Calculated properties

CHCHCHCHC* + O* → CCHCHCHC* + OH* on Ru(0001) was studied in harmonic transition-state theory on RPBE//rev-vdW-DF2, where its log10 of the forward rate constant in site⁻¹ s⁻¹ at 200 °C and unit coverages equals -0.3, its log10 of the forward rate constant in site⁻¹ s⁻¹ at 300 °C and unit coverages equals 2.1, its log10 of the forward rate constant in site⁻¹ s⁻¹ at 400 °C and unit coverages equals 3.8 and its log10 of the site-normalized backward rate constant in s⁻¹ at unit coverages, 300 °C equals 3.9.
the elementary step AlBr3* + * → AlBr2* + Br* on Al3Ti(110) with Al termination was studied in harmonic transition-state theory on RPBE//rev-vdW-DF2, where its log10(k1/s⁻¹), forward step, T = 200 °C equals 11.4, its log10(k1/s⁻¹), forward step, T = 300 °C equals 11.6, its log10(k1/s⁻¹), forward step, T = 400 °C equals 11.7, its log10 of the site-normalized backward rate constant in s⁻¹ at unit coverages, 300 °C equals 11.1 and its log10 of the reaction probability per gas-surface collision at 300 °C equals 0.0.
Within harmonic transition-state theory on rev-vdW-DF2, the reaction Rh(Me-amd)* → Rh* + Me-amd* on Si-terminated MnP-type RhSi(011) (axes b < a < c) (Me-amd: N,N'-dimethylacetamidinate) (remark: this method missed its lab check on barriers) is found to have a log10(k1/s⁻¹), forward step, T = 200 °C of 5.0, a log10(k1/s⁻¹), forward step, T = 300 °C of 6.3, a log10(k1/s⁻¹), forward step, T = 400 °C of 7.2 and a log10 of the site-normalized backward rate constant in s⁻¹ at unit coverages, 300 °C of 9.2.
cyclo[C(CH2CH3)(SiCl3)CHCHCHCH]* → EtCp* + SiCl3* on Ni/Si-terminated NiSi(111) was studied in harmonic transition-state theory on RPBE//rev-vdW-DF2 (remark: a lower path, on which other bonds change too, may exist), where its log10(k1/s⁻¹), forward step, T = 200 °C equals -1.0, its log10(k1/s⁻¹), forward step, T = 300 °C equals 1.9, its log10(k1/s⁻¹), forward step, T = 400 °C equals 4.0, its log10 of the site-normalized backward rate constant in s⁻¹ at unit coverages, 300 °C equals -10.1 and its log10 of the reaction probability per gas-surface collision at 300 °C equals -17.9.
the reaction OC(O)C(O)CC(O)O* → CC(O)C(O)O* + CO2* on Cu(111) was studied in harmonic transition-state theory on RPBE//rev-vdW-DF2, where its log10(k1/s⁻¹), forward step, T = 200 °C equals 8.5, its log10(k1/s⁻¹), forward step, T = 300 °C equals 9.4, its log10(k1/s⁻¹), forward step, T = 400 °C equals 10.0 and its log10 of the site-normalized backward rate constant in s⁻¹ at unit coverages, 300 °C equals 1.4.
Within harmonic transition-state theory on RPBE//rev-vdW-DF2, cyclo[C(CHCH3)CHCH(O)CHCHCH]* + * → cyclo[C(CHCH2)CHCH(O)CHCHCH]* + H* over Mo(111) is found to have a log10(k1/s⁻¹), forward step, T = 200 °C of 10.1, a log10(k1/s⁻¹), forward step, T = 300 °C of 10.7, a log10(k1/s⁻¹), forward step, T = 400 °C of 11.1 and a log10 of the site-normalized backward rate constant in s⁻¹ at unit coverages, 300 °C of 7.0.
Mo(OH)* → MoO* + H* on the Si-terminated (10-11) surface of hexagonal MoSi2 was studied in harmonic transition-state theory on rev-vdW-DF2 (remark: this method missed its lab check on barriers), where its log10(k1/s⁻¹), forward step, T = 200 °C equals 4.1, its log10(k1/s⁻¹), forward step, T = 300 °C equals 5.5, its log10(k1/s⁻¹), forward step, T = 400 °C equals 6.5 and its log10 of the site-normalized backward rate constant in s⁻¹ at unit coverages, 300 °C equals 2.4.
the formation of CH3C(O)CHC(CH2)O* + OH* from acac* + O* on the Co(0001) facet (acac: acetylacetonate) was studied in harmonic transition-state theory on r²SCAN+rVV10//rev-vdW-DF2 (remark: the same calculation in rev-vdW-DF2 missed its lab check on barriers; the barrier may be too low, as DFT didn't follow the whole path), where its log10 of the forward rate constant in site⁻¹ s⁻¹ at 200 °C and unit coverages equals 3.3, its log10 of the forward rate constant in site⁻¹ s⁻¹ at 300 °C and unit coverages equals 5.0, its log10 of the forward rate constant in site⁻¹ s⁻¹ at 400 °C and unit coverages equals 6.2 and its log10 of the site-normalized backward rate constant in s⁻¹ at unit coverages, 300 °C equals 5.1.
Within harmonic transition-state theory on rev-vdW-DF2, the reaction Ti(CH3)Cl3* + AlCl3* → Ti(CH3)Cl2* + AlCl4* on Al-terminated γ-TiAl(110) (remark: this method missed its lab check on barriers; further bonds break past the saddle) is found to have a log10 of the forward rate constant in site⁻¹ s⁻¹ at 200 °C and unit coverages of 5.0, a log10 of the forward rate constant in site⁻¹ s⁻¹ at 300 °C and unit coverages of 6.4, a log10 of the forward rate constant in site⁻¹ s⁻¹ at 400 °C and unit coverages of 7.3 and a log10 of the site-normalized backward rate constant in s⁻¹ at unit coverages, 300 °C of 12.4.
the reaction Ir(hfac)* → Ir* + hfac* on Ir(211) (hfac: hexafluoroacetylacetonate) was studied in harmonic transition-state theory on r²SCAN+rVV10//rev-vdW-DF2 (remark: the same calculation in rev-vdW-DF2 missed its lab check on barriers; the barrier may be too low, as DFT didn't follow the whole path), where its log10(k1/s⁻¹), forward step, T = 200 °C equals 4.3, its log10(k1/s⁻¹), forward step, T = 300 °C equals 5.9, its log10(k1/s⁻¹), forward step, T = 400 °C equals 6.9 and its log10 of the site-normalized backward rate constant in s⁻¹ at unit coverages, 300 °C equals 6.3.
SiCl3N(CH3)2* → N(CH3)2* + SiCl3* on Ru/Si-terminated RuSi(110) with the CsCl structure was studied in harmonic transition-state theory on optB88-vdW//rev-vdW-DF2 (remark: the same calculation in rev-vdW-DF2 missed its lab check on barriers; only an estimate, as no saddle converged), where its log10(k1/s⁻¹), forward step, T = 200 °C equals -1.2, its log10(k1/s⁻¹), forward step, T = 300 °C equals 1.0, its log10(k1/s⁻¹), forward step, T = 400 °C equals 2.5, its log10 of the site-normalized backward rate constant in s⁻¹ at unit coverages, 300 °C equals -2.9 and its log10 of the reaction probability per gas-surface collision at 300 °C equals -9.7.
Within harmonic transition-state theory on r²SCAN+rVV10//rev-vdW-DF2, the elementary step Al(CH3CH(CH2)CH3)2(Me-amd)* → Al(CH3CH(CH2)CH3)2* + Me-amd* on the mixed Al/Ir termination of IrAl(110) (Me-amd: N,N'-dimethylacetamidinate) (remark: the same calculation in rev-vdW-DF2 missed its lab check on barriers; the saddle has no imaginary mode on a rigid slab) is found to have a log10(k1/s⁻¹), forward step, T = 200 °C of 12.2, a log10(k1/s⁻¹), forward step, T = 300 °C of 12.4, a log10(k1/s⁻¹), forward step, T = 400 °C of 12.6, a log10 of the site-normalized backward rate constant in s⁻¹ at unit coverages, 300 °C of 8.4 and a log10 of the reaction probability per gas-surface collision at 300 °C of 0.0.